Hf₂TaIr in P4/mmm by PBEsol -> density of states within about 0.4 eV of the Fermi level 0.841 states/eV per atom
WMo3N2 in P-4m2 by mBEEF -> density of states within about 0.4 eV of the Fermi level 0.587 states/eV per atom
VTaO₄ in I4̄m2, neutral v_O (next to 1 Ta and 2 V), cell size N_atoms = 30 by SOGGA -> density of states within about 0.4 eV of the Fermi level 0.406 states/eV per atom, spin polarisation near the Fermi level 78.33 %, net spin moment of the cell 11.33 μB, largest spin moment on one atom 2.006 μB
Cs₂NbClI₅ in I4mm by PBEsol -> density of states within about 0.4 eV of the Fermi level 0.757 states/eV per atom